When a surface Ti atom (bonded to 5 N, and to C of the adsorbate; 0.1 Å above the adsorbate-free surface's top heavy atom) beside intact adsorbed W(CO)6 on clean TiN(100) surface (coverage 0.86 per nm²) is calculated with r2SCAN ΔSCF on r2SCAN+rVV10 geometries (remark: its lab check passed, but had no case like this; its calibration, in a metal, may not carry over), the Ti 2p3/2 BE (vs. E_F, one-point calibration to experiment) is 454.70 eV. We ran RPBE ΔSCF on r2SCAN+rVV10 geometries on a surface Ti atom (bonded to 8 Si, and to N of the adsorbate; 0.1 Å below the adsorbate-free surface's top heavy atom) beside reacted N2O (split into N2 (on Ti) and O (on Si and Ti)) on clean (001) face of TiSi2 in the C54 structure (coverage 0.64 per nm²) (remark: its lab check passed, but had no case like this; the thin slab distorts; the surface is metastable, as it has a lower form; its calibration, in a metal, may not carry over; other products may be lower) and found that its Ti 2p3/2 BE (vs. E_F, one-point calibration to experiment) is 453.64 eV.